Calculated properties

Formula, Symmetry, Case, Method, Remark, Result
CH3OH* → CH2OH* + H* on Ru(0001) with 1.9 chd per nm², -, "1.59 nm² cell, chd: 1,3-cyclohexadiene", r²SCAN+rVV10//rev-vdW-DF2, not checked against measurements, reaction energy with each species adsorbed separately -0.34 eV
hydroxylated m-HfO2(001) at a bridging OH coverage of 7.6 nm⁻², -, "Hf atom (in C3H8HfN; bonded to N, and to 4 O of the surface) of the adsorbed product of the step O-H* + (O)2Hf(NEtMe)2* → (O)3Hf(NEtMe)* + HNEtMe (earlier: Hf(NEtMe)4 binds at O-H and loses NEtMe as HNEtMe, then the grafted group loses NEtMe as HNEtMe to another O-H), coverage 0.95 per nm²", r²SCAN ΔSCF on r²SCAN+rVV10 geometries, "its lab check passed, but had no case like this; its calibration, in a metal, may not carry over; the product may have lower forms; less sure for a transition metal in a compound", "Hf 4f7/2 binding energy (referenced to the vacuum level of the adsorbate-free surface, calibrated to one measured line) 20.98 eV"
the reaction CH3CH(CH3)NCCH3* → CH3CH(CH3)NCCH2* + H* on Ni/Si-terminated NiSi(010) (axes b < a < c), -, -, optB88-vdW//rev-vdW-DF2, not checked against measurements, reaction energy with each species adsorbed separately 0.08 eV
substitutional N on an O site near the amorphous Al2O3/amorphous InGa3Zn2O8 interface, -, 6.3 Å into the amorphous InGa3Zn2O8 from interface 1, HISS, one site in one model; a metastable level in HSE06; the same calculation in HSE06 missed its lab check, defect level (+1/0) above EV of a-InGa3Zn2O8 2.81 eV; defect level (0/-1) above EV of a-InGa3Zn2O8 2.50 eV
NH3-mediated Ta–O bond scission in the Ta2O5 model cluster TaO(OH)2-OTaO(OH)2 in water, -, "3 further explicit waters, etchant at 1 mol/L, a path on which the metal first binds the new group", ωB97M-V/SMD//B3LYP-D4, "this method missed its lab check; the change with temperature is unreliable; the metal has fewer neighbors than in many solids, so may react far more easily than its film; the metal may hold too few waters; ωB97M-V's barriers on metals are below measured ones; forms with a further bridge, which can be much lower, were left out", "overall free-energy barrier ΔG‡ (80 °C, largest climb from the reactants or any earlier minimum, even an off-pathway one) 69.4 kJ/mol"
a-Ga-Zn-O (cation ratio Ga:Zn = 5:1), -, "O atom (of a hydroxyl; neighbours Ga at 1.85 Å (which has 4 O), Zn at 2.12 Å (4 O); H at 0.982 Å; 0.98 Å from the defect) at interstitial H (charge +1; as a hydroxyl; nearest metals Ga at 2.3 Å, Zn at 2.4 Å, Zn at 2.8 Å, Ga at 3.0 Å and Ga at 3.3 Å), 1 eV broadening, energy scale calibrated to ZnO's measured peak", r²SCAN with a full core hole, not checked against measurements; a learned potential made the glass, "cross section at the 1st of 2 maxima in the O K-edge NEXAFS spectrum 1.32 Mb; O K-edge XANES peak height (absolute cross section, 2nd of 2 peaks) 0.86 Mb"
cubic Y2O3, -, "Cu_Y, charge -1, spin 1/2, on the Y site with 6 O at a mean 2.28 Å, about C1 symmetry, nucleus: Y with 6 O at 2.24 to 2.33 Å, 3.57 Å from the atom with the most spin", DD-PBE0 on HSE06 geometries, hardly checked against measurements for such a metal; the isotropic part lacks core polarization, isotropic part of the ⁸⁹Y hyperfine tensor -0.98 MHz; ⁸⁹Y dipolar hyperfine coupling constant T (A∥ = A_iso + 2T) -0.17 MHz
rutile GeO2, P42/mnm, As_O, G0W0@r²SCAN + r²SCAN relaxation energies, the host's gap may be too narrow; not converged with the cell's size; not checked against measurements, (0/1+) CTL above the VBM 2.97 eV
AlN in the wurtzite structure with 2.08% C and 2.08% O anion substitution, -, "stress-free, Al48CN46O cell, uniform polarization reversal through the layered hexagonal structure", HSE06 on r²SCAN+rVV10 geometries, -, calculated energy band gap (at the transition state) 4.56 eV
an extra Ir atom in amorphous CaMgSi2O6, -, "charge +3, mean over cells' lowest sites", DFT (r2SCAN), a learned potential made the glass, net atomic charge of Ir from Bader analysis 1.35 e; total magnetic moment 0.0 μ_B
vacuum-separated HfO2 (001) slab containing 6 cation layers and constructed from the monoclinic structure (space group P21/c), -, "2×1 cell, bare, doped with 1 Nb for Hf and 1 N for O per 53 Å² cell, dopants in the middle layers", PBEsol on r²SCAN+rVV10 geometries, not checked against measurements, "E_sol(Nb), monoclinic NbON consumed, monoclinic HfO2 released 0.572 eV per Nb; vacuum-level step change abs(ΔE_vac(doped) − ΔE_vac(undoped)) 0.12 eV"
rhombohedral LaAlO3, R-3c, "(Va_La–H_i) defect complex, charge -2, C2 symmetry, atom: the defect's H, with 1 O as neighbours", DFT (r2SCAN), -, "maximum eigenvalue of the atom's 3×3 on-site Hessian block (all other atoms frozen) 47.2 eV/Å²; middle eigenvalue of the on-site force-constant matrix with all other atoms held fixed 3.20 eV/Å²; on-site IFC (softest axis, other atoms fixed) 1.61 eV/Å²; harmonic zero-point energy difference (H minus D) 91 meV"
(0001) face of alpha-quartz SiO2 bearing 9.7 geminal silanols per square nanometer, -, "etch step (*O)2SiF2 + ClF3(g) → (*O)SiF3 + *OClF2 (ClF3 breaking the Si-O back bond), 1.44 nm² cell", r²SCAN+rVV10, -, zero-point contribution to the activation barrier measured from the adsorbed reactant 0.00 eV; ΔE_ZPE of the transition state vs. separated reactants 0.02 eV; zero-point contribution to the adsorption energy of the reactant 0.02 eV; ZPE correction to the reaction energy (separated reactants → product) 0.04 eV
AlN, -, "(Va_Al–Va_N) defect complex, net spin 1 μB at charge +1 and 0 μB at charge 0, in a metastable form at charge 0", HSE06 + one-dimensional multiphonon theory, "the carrier changes its orbital on the way; from an extrapolated curve; such values missed their lab check badly, and real capture can be far faster", "direct multiphonon hole capture cross-section at room temperature, charge state 0 3.1e-18 cm²; direct multiphonon hole capture cross-section at 150 K, charge state 0 2.9e-18 cm²; direct multiphonon hole capture cross-section at 450 K, charge state 0 4.9e-18 cm²; hole capture coefficient Cp at room temperature by direct multiphonon capture, initial charge state 0 2.9e-11 cm³/s; activation energy of the hole capture cross section near 300 K for charge state 0 0.02 eV"
amorphous Ga-Zn oxide (Ga:Zn = 1:2), -, "Zn atom (bonded to 4 O; to 3 O without the defect; 2.51 Å from the defect) at an O vacancy holding one H (charge -1; as H on metal; the missing O was bonded to 3 Ga; nearest metals Ga at 1.5 Å, Ga at 1.9 Å, Ga at 2.0 Å, Zn at 2.5 Å and Zn at 3.4 Å)", DFT (r2SCAN), "such values missed their lab check; a learned potential made the glass; it may ionize in a larger cell; metals trap two of the electrons, and in HSE06 such forms are almost never as stable as charge +1", QCC C_Q for Zn-67 35.9 MHz; asymmetry parameter η of the electric field gradient tensor 0.11
a-In-Zn-O (cation ratio In:Zn = 1:5), -, "O atom (bonded to 1 In and 2 Zn at 1.94 to 2.15 Å), defect-free, quenched sample 5", LAK on r²SCAN geometries, such values missed their lab check; a learned potential made the glass, nuclear quadrupole coupling constant C_Q of ¹⁷O 2.24 MHz
As-on-Ga substitution close to the Al2O3/In0.5Ga0.5As(110) heterointerface, -, "0.9 Å into the In0.5Ga0.5As from interface 2, the lower (110) face of In0.5Ga0.5As against Al2O3, at a site bonded to 3 As + 1 O", DFT (r2SCAN), one site in one model; shallow levels aren't counted, "q (E_VBM ≤ EF ≤ E_CBM, In0.5Ga0.5As) 0.00 e"
4H-SiC, P63mc, "(Al_Si–Al_Si) defect complex, in its lowest form at each charge", hybrid DFT (HSE06), the spin is unsure; not checked against measurements, lowest eigenvalue of the elastic dipole tensor in charge state 0 (positive for lattice expansion) 5.9 eV; median of the three elastic dipole tensor eigenvalues for the defect with charge 0 (positive when the crystal tends to expand) 8.7 eV; largest principal value of the elastic dipole tensor in charge state 0 (positive for lattice expansion) 16.7 eV
the aqueous equilibrium [Sn(NH3)(H2O)4]²⁺ ⇌ [Sn(NH3)(OH)(H2O)2]⁺ + H2O + H⁺, -, -, ωB97M-V/SMD//B3LYP-D4 with 12 explicit outer waters plus a DLPNO-CCSD(T) correction found without them, the same calculation in ωB97M-V/SMD missed its lab check; the method's mean absolute error on like measurements is 1.9 log units, "dissociation constant (pKa, 25 °C) 0.6"
hydrogen interstitial (H_i) in amorphous In-Ti oxide with In:Ti = 5:1, -, 155-atom sample no. 4, r²SCAN + transition-state theory, a learned potential made the glass; not checked against measurements, DH/DD at 100 °C 2.2; DH/DD at 200 °C 1.7; DH/DD at 300 °C 1.6; DH/DD at 400 °C 1.5
surface reaction SiH2Cl2_ad → SiHCl2_ad + H_ad on Si-terminated TaSi2(10-12) in the presence of 15.7 coadsorbed F per nm², -, 1.53 nm² cell, rev-vdW-DF2, this method missed its lab check on clean surfaces' barriers; the layer has a lower arrangement that the search missed; the surface itself rearranges; counts from the reactant's rearranged layer; the search may have missed a lower arrangement of the layer; may include a further rebuilding of the surface; it binds differently on the clean surface, "transition-state energy relative to that on the clean surface, both referenced to the gas phase 2.24 eV"
cubic Ni, Fm-3m, "in shear on (111) along [1-10], other stresses relaxed", RPBE, the same calculation in PBEsol missed its lab check, "τ_ideal (true shear stress, first peak) 5.84 GPa"
the aqueous oxidation of the Si-Ge bond of Si(OH)3-Ge(GeH3)3 (a cluster model of SiGe) by peracetic acid, -, "3 further explicit waters, etchant at 1 mol/L, multistep oxidation", LC-ωPBE-D3(BJ)/SMD//B3LYP-D4, "this method missed its lab check; in ωB97M-V/SMD it lies below a neighboring minimum, so is no barrier from that side", "relative Gibbs energy of TS2 (hydrogen transfer, 25 °C, separated reactants as zero) 59.3 kJ/mol"
cubic C, Fd-3m, "(Mg_C–O_C) defect complex, in its lowest form at each charge", DFT (r2SCAN), the spin is unsure, lowest eigenvalue of the elastic dipole tensor in charge state 0 (positive for lattice expansion) 24.5 eV; median of the three elastic dipole tensor eigenvalues for the defect with charge 0 (positive when the crystal tends to expand) 33.3 eV; largest principal value of the elastic dipole tensor in charge state 0 (positive for lattice expansion) 45.5 eV